body-centered cubic Nb
functional: revPBE
density of states within about 0.2 eV of the Fermi level: 1.535 states/eV per atom
mean Fermi velocity: 5.542 10⁵ m/s